Calculated properties

r²SCAN predicts that CaLaGe3 (Cmcm) has a shear modulus of 27 GPa and a Young's modulus of 71 GPa. r²SCAN predicts that ScIr2O6 (P-31m) has an elongation of the equilibrium shape of 1, a flatness of the equilibrium shape of 1.7, a mean surface energy of the equilibrium shape of 1.24 J/m², a formation energy of a 5 nm particle of -1.479 eV per atom and a sphericity of the equilibrium shape of 0.91. HSE gives monoclinic MoO2 (P21/c) a calculated band gap of 0.59 eV. r2SCAN (on a learned potential's structures, which DFT didn't relax again where its forces were small, with any size correction from that potential's own relaxations) predicts that Ge5Hf2O24Sr8Ti (I4_1/amd) (ion: O, by: vacancy, directions: 3) has a migration barrier for O by vacancies in all three directions of 0.40 eV.